[DFT-r2SCAN] W4Rh5Cu [Pmmm]: width of the hyperbolic region = 0.00 eV, mean imaginary part of the interband dielectric function from 800 to 2500 nm = 48